Compound, Space group, Case, Theory, Remark, Formation energy from the elements [eV per atom], lab value
LuZnAlC₂, "P4̄m2, #115", -, PET-OMAD-S (machine-learned potential), -, 0.11, -
39R-SiC, R3m, -, vdW-DF-cx, doubtful: it includes the strain energy of another functional's geometry, -0.25, "SiC (phase not stated): formation enthalpy = -0.338 eV/atom (298 K, marked uncertain)"
PbSnS2, P21/c, -, SevenNet-0 (machine-learned potential), -, -0.49, -
YRuB, "P6̄2m, #189", -, DFT (PBEsol), -, -0.26, -
HfTi3Si4, Pm, -, DFT (LDA), -, -0.88, -
fluorite-type silica, -, -, SevenNet-0 (machine-learned potential), -, -1.62, "SiO2 (α quartz, P3121): formation enthalpy = -911 kJ/mol (298.15 K)"
InAlSb2, P-4m2, -, DFT (PBEsol), -, -0.09, -
CsCuI₃, "P6₃/mmc, #194", -, DFT (PBEsol), -, -0.84, -
Co₃Ir, "Pmm2, #25", -, DFT (LDA), doubtful: it includes the strain energy of another functional's geometry, 0.07, -
MnFePtCo, "P4mm, #99", -, MACE-MPA-0 (machine-learned potential), -, -0.12, -
Ba2ZrSnO6, P4/mmm, -, DFT (PBEsol), -, -2.87, -
SrZrSb₂, "R3̄m, #166", -, rev-vdW-DF2, doubtful: it includes the strain energy of another functional's geometry, -0.84, -
Al2B2N3Sb, P-6m2, -, r2SCAN+rVV10, -, 2.09, -
SnGeS₂, "Pm, #6", -, DFT (LDA), -, -0.43, -
Zr₄Al₂CN, "P3̄1m, #162", -, DFT (PBEsol), -, -0.99, -
LiBe₂Ge₂, "P4/nmm, #129", -, DFT (r2SCAN), -, -0.01, -
CuSbF₄, "Cmmm, #65", -, PET-MAD-S 1.6 (machine-learned potential), -, -1.84, -
InBPSb, "R3m, #160", -, PBE+D3(BJ), -, 0.12, -
Cs2Pb2Br3I3, Pmmm, -, DFT (PBEsol), -, -1.28, -
lithium metagermanate, "Cmc2₁, #36", -, DFT (PBEsol), -, -2.03, -
TiZr₃O₈, "Pmm2, #25", -, DFT (PBEsol), doubtful: it includes the strain energy of another functional's geometry, -3.38, -
ScAlBN₃, "Cmcm, #63", -, r2SCAN+rVV10, doubtful: it includes the strain energy of another functional's geometry, -1.17, -
Ge₃CO₈, "Cmmm, #65", -, DFT (PBEsol), -, -1.05, -
Ga₄TeSe₂S, "P3m1, #156", -, PET-MAD-S 1.6+D3(BJ) (machine-learned potential), -, -0.63, -
Sn5Ga3, R-3m, -, SevenNet-0 (machine-learned potential), doubtful: it relaxed to a cell whose proportions differ from the given one's by over 8%, 0.04, -
Mo₂SSeTe₂, "Cm, #8", -, r2SCAN+rVV10, doubtful: it includes the strain energy of another functional's geometry, -0.56, -
Ga₂PBr, "R3m, #160", -, PET-OMAD-S+D3(BJ) (machine-learned potential), -, -0.26, -
HfZr₂O₆, "P3̄m1, #164", -, DFT (PBEsol), -, -3.55, -
Be5Hf, P6/mmm, -, RPBE, -, -0.23, -
Co₃Ag, "I4/mmm, #139", ferromagnetic, DFT (PBEsol), doubtful: it includes the strain energy of another functional's geometry, 0.37, -
HfTaCSi, "R3m, #160", -, DFT (PBE), -, -0.55, -
rock-salt vanadium carbide, "Fm3̄m, #225", -, DFT (PBEsol), -, -0.53, formation enthalpy = -100.83 kJ/mol (298 K)